At the an estimate of Eu²⁺'s light (r2SCAN+U ΔSCF and a learned potential's force constants, scaled to measurement) level, barium bromide chloride (P4/nmm, #129) shows a Eu²⁺ 5d-4f PL energy (est.) of 3.16 eV.